According to HSE06, hexagonal MgZnAl [No. 189] has a D(E) averaged from about 0.4 eV below to about 0.4 eV above EF of 0.294 states/eV per atom. According to HSE06, monoclinic RbGaP [No. 12] has a closest atom–atom distance of 2.461 Å.